[r2SCAN+rVV10] Al2BiAs in I-42d, no. 122, (110) facet: ionization potential (IP) = 5.01 eV
[G0W0 from r2SCAN, before the exciton] Ca3CdTe4 in P-43m, no. 215: theoretical G₀W₀ quasiparticle gap (excitonic effects neglected) = 3.52 eV